Calculated properties

Within PET-OMat-S (machine-learned potential), a 2D form of HfSeTe (isotropic in-plane strain of +1.5%) is found to have a lowest optical-branch frequency at the BZ center (negative for an imaginary mode) of 65.47 cm⁻¹. L12 YPt3 was studied in PET-OMat-S (machine-learned potential) (remark: without LO-TO splitting), where its highest phonon wavenumber at q = 0 (without LO–TO splitting) equals 190 cm⁻¹. Within HSE06, a sheet of Ta2W2MoS10 is found to have a calculated band gap of 0.00 eV. Within PBE, monoclinic Sn2PbSi5 (space group Pm, #6) is found to have a formation energy of 0.19 eV per atom. Within r2SCAN, orthorhombic TaNbO5 (space group Pmc2_1, #26) (-1.5% (001) biaxial strain) is found to have an average electron effective mass of 0.78 m_0. rhombohedral HgZnSeTe (space group R3m, #160) was studied in MACE-MPA-0 (machine-learned potential), where its bulk modulus K equals 41 GPa. platinum was studied in TPSS, where its electronic DOS in a window of about ±0.2 eV centered on the Fermi energy equals 1.825 states/eV per atom and its Fermi velocity averaged over the Fermi surface equals 4.204 10⁵ m/s. Within r2SCAN, trigonal Ni2Al (space group P-3m1, #164) is found to have an electronic DOS in a window of about ±0.2 eV centered on the Fermi energy of 0.561 states/eV per atom. Within PBEsol, rhombohedral YNb (space group R-3m, #166) is found to have an electronic DOS in a window of about ±0.2 eV centered on the Fermi energy of 1.247 states/eV per atom, a Fermi velocity averaged over the Fermi surface of 4.536 10⁵ m/s and an energy relative to the Cm phase of 185.7 meV atom⁻¹. orthorhombic HfWNb2O8 (space group Cmm2, #35) was studied in PET-OMat-S (machine-learned potential), where its mean atomic volume equals 12.6 Å³/atom. chalcopyrite magnesium silicon arsenide was studied in MS2, where its average electron effective mass equals 0.35 m_0. Co6PtNi (space group P-6m2) (+2% uniaxial strain along [11-20]) was studied in BLYP, where its electronic DOS in a window of about ±0.2 eV centered on the Fermi energy equals 0.691 states/eV per atom, its spin polarization around the Fermi energy equals -52.92 % and its maximum spin magnetic moment on a single atom equals 1.667 Bohr magnetons. Within PBE0, monoclinic NaCrP2S7 (space group C2, #5) (+1.2% (001) biaxial strain) is found to have a total magnetic moment per atom of 0.27 Bohr magnetons per atom. Within PBEsol, YCo5 (space group P6/mmm) (-0.75% uniaxial strain along [0001]) is found to have a mean lateral strain ε_lat of 0.243 %. rhombohedral Ti3NbN4 (space group R-3m, #166) (+4.5% (0001) biaxial strain) was studied in PBEsol, where its electronic DOS in a window of about ±0.4 eV centered on the Fermi energy equals 0.456 states/eV per atom, its ΔE vs. the undeformed cell equals 58.92 meV atom⁻¹ and its average in-plane stress (tensile positive) equals 20.68 GPa. tetragonal LaLuSc2O6 (space group P4/mmm, #123) was studied in PBEsol, where its formation energy equals -3.23 eV per atom.